## IrZr in #63, orientation-averaged, single crystal, diffuse surface scattering (p = 0)
PBEsol + a Boltzmann size-effect model results
remark: not checked against measurements; its bulk resistivity comes from a calculation that missed its lab check
square-wire resistivity at 295 K and 5 nm linewidth: 72.6 uOhm cm
square-wire resistivity at 295 K and 10 nm linewidth: 46.7 uOhm cm
square-wire resistivity at 295 K and 20 nm linewidth: 33.5 uOhm cm
square-wire resistivity at 295 K and 50 nm linewidth: 25.6 uOhm cm

## CsCl-type BeCu, orientation-averaged, single crystal, diffuse surface scattering (p = 0)
PBEsol + a Boltzmann size-effect model results
remark: not checked against measurements; its bulk resistivity comes from a calculation that missed its lab check
square-wire resistivity at 295 K and 5 nm linewidth: 16.5 uOhm cm
square-wire resistivity at 295 K and 10 nm linewidth: 10.2 uOhm cm
square-wire resistivity at 295 K and 20 nm linewidth: 6.98 uOhm cm
square-wire resistivity at 295 K and 50 nm linewidth: 5.09 uOhm cm

## dizirconium silicide in #140, orientation-averaged, single crystal, diffuse surface scattering (p = 0)
r2SCAN + a Boltzmann size-effect model results
remark: not checked against measurements; its bulk resistivity comes from a calculation that missed its lab check
square-wire resistivity at 295 K and 5 nm linewidth: 72.7 uOhm cm
square-wire resistivity at 295 K and 10 nm linewidth: 48.5 uOhm cm
square-wire resistivity at 295 K and 20 nm linewidth: 36.2 uOhm cm
square-wire resistivity at 295 K and 50 nm linewidth: 29.1 uOhm cm

## tungsten aluminium boride MAB phase, J ∥ [001] on (100), single crystal, Fuchs-Sondheimer-type diffuse surfaces with p = 0
r2SCAN + a Boltzmann size-effect model results
remark: not checked against measurements; its bulk resistivity comes from a calculation that missed its lab check
square-wire resistivity at 295 K and 5 nm linewidth: 65.5 uOhm cm
square-wire resistivity at 295 K and 10 nm linewidth: 43.9 uOhm cm
square-wire resistivity at 295 K and 20 nm linewidth: 32.4 uOhm cm

## RuScSi in #62, single-crystalline, (101) top surface, in-plane current with I ⟂ [010], specularity parameter p = 0 at all surfaces
r2SCAN + a Boltzmann size-effect model results
remark: not checked against measurements; its bulk resistivity comes from a calculation that missed its lab check
square-wire resistivity at 295 K and 5 nm linewidth: 141 uOhm cm
square-wire resistivity at 295 K and 10 nm linewidth: 119 uOhm cm
square-wire resistivity at 295 K and 20 nm linewidth: 109 uOhm cm

## ScRu2 in P63/mmc, (10-11) top surface, current in that plane and perpendicular to [-12-10], single crystal with fully diffuse surfaces
r2SCAN + a Boltzmann size-effect model results
remark: not checked against measurements; its bulk resistivity comes from a calculation that missed its lab check
square-wire resistivity at 295 K and 5 nm linewidth: 66.6 uOhm cm
square-wire resistivity at 295 K and 10 nm linewidth: 58.6 uOhm cm
square-wire resistivity at 295 K and 20 nm linewidth: 54.7 uOhm cm

## CrB-type vanadium monoboride, J ∥ [100] on (001), single crystal, Fuchs-Sondheimer-type diffuse surfaces with p = 0
r2SCAN + a Boltzmann size-effect model results
remark: not checked against measurements; its bulk resistivity comes from a calculation that missed its lab check
square-wire resistivity at 295 K and 5 nm linewidth: 55.2 uOhm cm
square-wire resistivity at 295 K and 10 nm linewidth: 34.2 uOhm cm
square-wire resistivity at 295 K and 20 nm linewidth: 23.5 uOhm cm

## nickel monosilicide in #59, top-surface normal (101), J in the surface plane, J ⊥ [010], single crystal, p = 0, b > a setting
r2SCAN + a Boltzmann size-effect model results
remark: not checked against measurements; its bulk resistivity comes from a calculation that missed its lab check
square-wire resistivity at 295 K and 5 nm linewidth: 31.7 uOhm cm
square-wire resistivity at 295 K and 10 nm linewidth: 20.0 uOhm cm
square-wire resistivity at 295 K and 20 nm linewidth: 14.0 uOhm cm

## Al3Zr4 in #191, single-crystalline, (11-20) top surface, in-plane current with I ⟂ [0001], specularity parameter p = 0 at all surfaces
r2SCAN + a Boltzmann size-effect model results
remark: not checked against measurements; its bulk resistivity comes from a calculation that missed its lab check
square-wire resistivity at 295 K and 5 nm linewidth: 63.2 uOhm cm
square-wire resistivity at 295 K and 10 nm linewidth: 46.7 uOhm cm
square-wire resistivity at 295 K and 20 nm linewidth: 38.1 uOhm cm

## D019 MoRh3 in #194, single-crystalline, (10-10) top surface, in-plane current with I ⟂ [0001], specularity parameter p = 0 at all surfaces
r2SCAN + a Boltzmann size-effect model results
remark: not checked against measurements; its bulk resistivity comes from a calculation that missed its lab check
square-wire resistivity at 295 K and 5 nm linewidth: 38.9 uOhm cm
square-wire resistivity at 295 K and 10 nm linewidth: 29.4 uOhm cm
square-wire resistivity at 295 K and 20 nm linewidth: 24.6 uOhm cm

## B3V2 in #63, orientation-averaged, single crystal, diffuse surface scattering (p = 0)
PBEsol + a Boltzmann size-effect model results
remark: not checked against measurements; its bulk resistivity comes from a calculation that missed its lab check
square-wire resistivity at 295 K and 5 nm linewidth: 33.0 uOhm cm
square-wire resistivity at 295 K and 10 nm linewidth: 22.2 uOhm cm
square-wire resistivity at 295 K and 20 nm linewidth: 16.7 uOhm cm
square-wire resistivity at 295 K and 50 nm linewidth: 13.6 uOhm cm

## CaZn5 in #191, J ∥ [-12-10] on (10-11), single crystal, Fuchs-Sondheimer-type diffuse surfaces with p = 0
r2SCAN + a Boltzmann size-effect model results
remark: not checked against measurements; its bulk resistivity comes from a calculation that missed its lab check
square-wire resistivity at 295 K and 5 nm linewidth: 29.1 uOhm cm
square-wire resistivity at 295 K and 10 nm linewidth: 22.3 uOhm cm
square-wire resistivity at 295 K and 20 nm linewidth: 18.5 uOhm cm

## TiB in Pnma, (001) top surface, current in that plane and perpendicular to [010], single crystal with fully diffuse surfaces
r2SCAN + a Boltzmann size-effect model results
remark: not checked against measurements; its bulk resistivity comes from a calculation that missed its lab check
square-wire resistivity at 295 K and 5 nm linewidth: 68.6 uOhm cm
square-wire resistivity at 295 K and 10 nm linewidth: 46.5 uOhm cm
square-wire resistivity at 295 K and 20 nm linewidth: 35.6 uOhm cm

## D019 Al3Y in #194, single-crystalline, (10-11) top surface, in-plane current with I ⟂ [-12-10], specularity parameter p = 0 at all surfaces
r2SCAN + a Boltzmann size-effect model results
remark: not checked against measurements; its bulk resistivity comes from a calculation that missed its lab check
square-wire resistivity at 295 K and 5 nm linewidth: 60.3 uOhm cm
square-wire resistivity at 295 K and 10 nm linewidth: 38.5 uOhm cm
square-wire resistivity at 295 K and 20 nm linewidth: 27.5 uOhm cm

## CsCl-type AlSc, J ∥ [001] on (110), single crystal, Fuchs-Sondheimer-type diffuse surfaces with p = 0
r2SCAN + a Boltzmann size-effect model results
remark: not checked against measurements; its bulk resistivity comes from a calculation that missed its lab check
square-wire resistivity at 295 K and 5 nm linewidth: 53.0 uOhm cm
square-wire resistivity at 295 K and 10 nm linewidth: 33.4 uOhm cm
square-wire resistivity at 295 K and 20 nm linewidth: 23.6 uOhm cm

## Mg2Rh in I4/mmm, averaged over orientations, single crystal with fully diffuse surfaces
PBEsol + a Boltzmann size-effect model results
remark: not checked against measurements; its bulk resistivity comes from a calculation that missed its lab check
square-wire resistivity at 295 K and 5 nm linewidth: 31.7 uOhm cm
square-wire resistivity at 295 K and 10 nm linewidth: 19.1 uOhm cm
square-wire resistivity at 295 K and 20 nm linewidth: 12.6 uOhm cm
square-wire resistivity at 295 K and 50 nm linewidth: 8.68 uOhm cm